RPBE predicts that a single Ru adatom on Ru(0001) with Sb in a quarter of its top layer (remark: not checked against measurements; functionals disagree on its spin; the added element's arrangement is assumed) has a hopping diffusion barrier in the easiest direction of 0.587 eV and a barrier for exchange with a surface atom of 0.651 eV.
PBEsol gives an isolated Mo adatom on Cu(100) under 1.5% biaxial tensile strain (remark: not checked against measurements) a hopping diffusion barrier in the easiest direction of 0.613 eV and a barrier for exchange with a surface atom of 0.564 eV.
RPBE predicts that an isolated W adatom on Mo(110) under 3% biaxial tensile strain (remark: not checked against measurements) has a hopping diffusion barrier in the easiest direction of 0.699 eV.